- orpiment (As2S3): DFT-r2SCAN energy separation to the next conduction band at the CBM 0.33 eV, smallest energy separation to the next band among states near the valence band maximum 0.14 eV, minimum eigenvalue of the hole effective-mass tensor 0.41 mₑ, largest principal effective mass of holes 5.84 mₑ, magnitude of the exchange splitting of the valence band edge 0.00 eV, energy separation to the next band at the valence band maximum 0.32 eV
- wurtz-stannite Cu2MgSiS4: DFT-r2SCAN energy separation to the next conduction band at the CBM 0.52 eV, smallest energy separation to the next band among states near the valence band maximum 0.10 eV, minimum eigenvalue of the hole effective-mass tensor 0.62 mₑ, largest principal effective mass of holes 4.00 mₑ, magnitude of the exchange splitting of the valence band edge 0.00 eV, energy separation to the next band at the valence band maximum 0.14 eV
- MgZnO2 in Cmmm: r2SCAN+rVV10 energy separation to the next conduction band at the CBM 4.06 eV, smallest energy separation to the next band among states near the valence band maximum 0.00 eV, minimum eigenvalue of the hole effective-mass tensor 1.83 mₑ, largest principal effective mass of holes 14.31 mₑ, magnitude of the exchange splitting of the valence band edge 0.00 eV, energy separation to the next band at the valence band maximum 0.13 eV
- SbAsO5 in C2: r2SCAN+rVV10 energy separation to the next conduction band at the CBM 3.08 eV, smallest energy separation to the next band among states near the valence band maximum 0.03 eV, minimum eigenvalue of the hole effective-mass tensor 2.44 mₑ, largest principal effective mass of holes 7.51 mₑ, magnitude of the exchange splitting of the valence band edge 0.00 eV, energy separation to the next band at the valence band maximum 0.27 eV
- CaSnF6 in P-31c: DFT-r2SCAN energy separation to the next conduction band at the CBM 0.96 eV, smallest energy separation to the next band among states near the valence band maximum 0.00 eV, minimum eigenvalue of the hole effective-mass tensor 30.00 mₑ, largest principal effective mass of holes 43.51 mₑ, magnitude of the exchange splitting of the valence band edge 0.00 eV, energy separation to the next band at the valence band maximum 0.00 eV
- Cs3InI4 in Im-3m: r2SCAN+rVV10 energy separation to the next conduction band at the CBM 1.18 eV, smallest energy separation to the next band among states near the valence band maximum 0.24 eV, minimum eigenvalue of the hole effective-mass tensor 1.16 mₑ, largest principal effective mass of holes 1.16 mₑ, magnitude of the exchange splitting of the valence band edge 0.00 eV, energy separation to the next band at the valence band maximum 0.92 eV
- thortveitite-type In2Ge2O7 in C2/m: r2SCAN+rVV10 energy separation to the next conduction band at the CBM 4.64 eV, smallest energy separation to the next band among states near the valence band maximum 0.02 eV, minimum eigenvalue of the hole effective-mass tensor 1.57 mₑ, largest principal effective mass of holes 6.09 mₑ, magnitude of the exchange splitting of the valence band edge 0.00 eV, energy separation to the next band at the valence band maximum 0.37 eV
- LiAlS2 in I-42d: DFT-r2SCAN energy separation to the next conduction band at the CBM 0.83 eV, smallest energy separation to the next band among states near the valence band maximum 0.09 eV, minimum eigenvalue of the hole effective-mass tensor 1.54 mₑ, largest principal effective mass of holes 1.88 mₑ, magnitude of the exchange splitting of the valence band edge 0.00 eV, energy separation to the next band at the valence band maximum 0.18 eV
- GaCl3 in P21/c: DFT-r2SCAN energy separation to the next conduction band at the CBM 0.31 eV, smallest energy separation to the next band among states near the valence band maximum 0.00 eV, minimum eigenvalue of the hole effective-mass tensor 2.15 mₑ, largest principal effective mass of holes 13.93 mₑ, magnitude of the exchange splitting of the valence band edge 0.00 eV, energy separation to the next band at the valence band maximum 0.06 eV
- AlTaO4 in I41md: r2SCAN+rVV10 energy separation to the next conduction band at the CBM 0.78 eV, smallest energy separation to the next band among states near the valence band maximum 0.66 eV, minimum eigenvalue of the hole effective-mass tensor 1.64 mₑ, largest principal effective mass of holes 2.08 mₑ, magnitude of the exchange splitting of the valence band edge 0.00 eV, energy separation to the next band at the valence band maximum 0.68 eV
- CaO in I4/m: DFT-r2SCAN energy separation to the next conduction band at the CBM 1.23 eV, smallest energy separation to the next band among states near the valence band maximum 0.00 eV, minimum eigenvalue of the hole effective-mass tensor 0.68 mₑ, largest principal effective mass of holes 2.92 mₑ, magnitude of the exchange splitting of the valence band edge 0.00 eV, energy separation to the next band at the valence band maximum 0.24 eV